Simulation summary

| Compound | Space group | Case | Method | Result |
|---|---|---|---|---|
| PtCu₆Rh | P6̄m2, #187 | - | PET-OMat-S (machine-learned potential) | formation energy -0.04 eV/atom |
| Ag₂Au₆Mn | C2/m, #12 | ε_biax = +1.2% in the (100) plane | MGGAC | magnetic moment 0.50 μB/atom |